| Compound | Symmetry | Method | Density of states within about 0.4 eV of the Fermi level [states/eV per atom] |
|---|---|---|---|
| HgMgPbSnTe4 | P2/m, no. 10 | vdW-DF3-opt1 | 0.325 |